Calculated properties

## Zr5HfN6 (space group P-6m2, #187), Sc on the Zr site (site 1 of 3), 1-in-20 replacement
r2SCAN results
unit cell dimension a: 3.176 Å
c-axis lattice parameter: 16.43 Å
⟨d_NN⟩ (dopant site, 6-fold coordination): 2.293 Å
volume change per atom: -0.223 %

## Pd6Al5 (space group C2/m), Cd substituting for Pd (13-fold site), 1 in 18
PBEsol results
remark: doubtful: a label or description may not fit the structure that was computed
density of electronic states g(E) within roughly 0.4 eV on either side of the Fermi level: 0.387 states/eV per atom

## ErNa3Cl6 (space group P21/c, #14), (010) surface, 3.6 Å thick
r2SCAN+SOC results
conduction band minimum below the vacuum level: 6.01 eV

## WLi4O5 (space group P-1, #2), Co on the Li site (site 2 of 5), 1-in-16 replacement
HSE06 results
calculated E_LUMO − E_HOMO: 1.679 eV
total magnetic moment per cell: 2 μ_B
highest spin moment of any atom: 2.194 μ_B

## Fr2ScAgCl6 (space group Fm-3m), (110) surface, 7.3 Å film
PBEsol results
E_surf: 0.19 J m-2

## Ga2InCdZn2 (space group P4mm, #99)
r2SCAN+D3(BJ)-ATM results
density of electronic states g(E) within roughly 0.4 eV on either side of the Fermi level: 0.342 states/eV per atom

## BiCo2O6 (space group P-31m, #162), neutral Co interstitial, 27 atoms/cell
r2SCAN results
maximum atomic displacement in the host lattice: 0.377 Å

## Ga3Co (space group P42/mnm, #136), (100) surface, 12.4 Å thick
MS2 results
remark: doubtful: it includes the strain energy of another functional's geometry
E_surf: 1.86 J m-2

## Rh6VTi5 (space group Immm, #71)
PBEsol results
lowest zone-center optical phonon frequency (negative if imaginary): 68.53 1/cm

## Mg2AsPO7 (space group Cm), neutral O vacancy (site 2 of 5), 55-atom cell
HSE06 results
average outward displacement of the defect's nearest neighbors: -0.390 Å
maximum atomic displacement in the host lattice: 0.496 Å

## Cd2HgSSe2 (space group I-4m2)
PET-MAD-S 1.6 (machine-learned potential) results
remark: without LO-TO splitting
top zone-centre optical mode: 248 1/cm

## Mg3BN3 (space group P4/mmm, #123)
LDA results
calculated E_LUMO − E_HOMO: 0.174 eV
calculated maximum bandgap in the neighbourhood of the Fermi energy: 0.224 eV

## Pb6SSe2Te3 (space group P3m1, #156), In on the Pb site (site 1 of 6), 1-in-18 replacement
r2SCAN+rVV10 results
substitution energy: 0.66 eV

## 2H-NbSe2, S on the Se site, 1-in-16 replacement
PET-OMat-S (machine-learned potential) results
remark: doubtful: it includes the strain energy of another functional's geometry
substitution energy: -0.18 eV

## AlAg3Mg4 (space group P4/mmm, #123)
r2SCAN results
V/N: 18.2 Å³ per atom

## AgYS2 (space group P-421m, #113), (001) surface, 12.2 Å thick
HSE06 results
E_surf: 0.56 J m-2